With harmonic transition-state theory on rev-vdW-DF2, we obtain for the reaction Ru(CH2CHCHCH2)(PhEt)* → Ru(CH2CHCHCH)(PhEt)* + H* on Ru(0001) (PhEt: ethylbenzene) (remark: this method missed its lab check on barriers) a log₁₀ of the forward rate constant k_f (s⁻¹) at 200 °C of 9.6, a log₁₀ of the forward rate constant k_f (s⁻¹) at 300 °C of 10.1, a log₁₀ of the forward rate constant k_f (s⁻¹) at 400 °C of 10.5, a base-10 logarithm of the per-site reverse rate constant in s⁻¹ at 300 °C and unit coverages of 1.7 and a log10 of the probability of reaction per surface impingement from the gas at 300 °C of 0.0.

With harmonic transition-state theory on optB88-vdW//rev-vdW-DF2, we obtain for CH₂C(O)O* → CH₂* + CO₂* on Mo(111) (remark: the same calculation in rev-vdW-DF2 missed its lab check on barriers) a log₁₀ of the forward rate constant k_f (s⁻¹) at 200 °C of 1.1, a log₁₀ of the forward rate constant k_f (s⁻¹) at 300 °C of 3.2, a log₁₀ of the forward rate constant k_f (s⁻¹) at 400 °C of 4.8 and a base-10 logarithm of the per-site reverse rate constant in s⁻¹ at 300 °C and unit coverages of 4.2.